RPBE//rev-vdW-DF2 predicts that the reaction Ru(C6H6)* → Ru(cyclo[CCHCHCHCHCH])* + H* on Ru(10-11) has an activation barrier from the adsorbed reactant of 0.68 eV.
rev-vdW-DF2 gives the reaction AlF2* → AlF* + F* on Mo(321) (remark: this method missed its lab check) an activation barrier from the adsorbed reactant of 0.10 eV.